First-principles data

We ran r2SCAN meta-GGA on monoclinic LiYO2 and found that its calculated band-gap energy is 4.8 eV.

We ran r2SCAN meta-GGA on monoclinic Y2CrO6 in C2/c, No. 15 and found that its calculated band-gap energy is 2.1 eV.

When cubic BaRhF6 in Fm-3m, No. 225 is calculated with r2SCAN meta-GGA, the calculated band-gap energy is 0.5 eV.

We ran r2SCAN meta-GGA on orthorhombic RbY2CuS4 in Cmcm, No. 63 and found that its calculated band-gap energy is 1.2 eV.